{"formula": "α-PbO2-type (TiO2)_12 cell with 1 × Zn_Ti and 1 × V_O", "case": "minimum-energy configuration among those examined, at zero applied stress", "xc": "HSE06 on r²SCAN+rVV10 geometries", "remark": "the same calculation in r2SCAN+rVV10 missed its lab check; these methods wrongly put other TiO2 phases below rutile; the α-PbO2-type cell's phonons weren't tested", "total energy referenced to the rutile polymorph [meV per formula unit]": 15.7}
{"formula": "Ga-doped anatase TiO2 with 2 Ga substituting for Ti and 1 oxygen vacancy per 16 formula units", "case": "minimum-energy configuration among those examined, at zero applied stress", "xc": "r²SCAN+rVV10", "remark": "this method missed its lab check; these methods wrongly put other TiO2 phases below rutile", "total energy referenced to the rutile polymorph [meV per formula unit]": 18.7}
{"formula": "Sn-substituted anatase TiO2 (7 Sn on Ti sites per 8 formula units)", "case": "a single unstressed quasi-random cell", "xc": "HSE06 on r²SCAN+rVV10 geometries", "remark": "the same calculation in r2SCAN+rVV10 missed its lab check; these methods wrongly put other TiO2 phases below rutile", "total energy referenced to the rutile polymorph [meV per formula unit]": 156.8}
{"formula": "α-PbO2-type TiO2 with 2 Lu for Ti and 1 O vacancy in 12 formula units", "case": "lowest arrangement found, stress-free", "xc": "HSE06 on r²SCAN+rVV10 geometries", "remark": "the same calculation in r2SCAN+rVV10 missed its lab check; the rutile cell can't hold a distortion that may lower it; the α-PbO2-type cell is partly reconstructed; these methods wrongly put other TiO2 phases below rutile; the α-PbO2-type cell's phonons weren't tested", "total energy referenced to the rutile polymorph [meV per formula unit]": -37.0}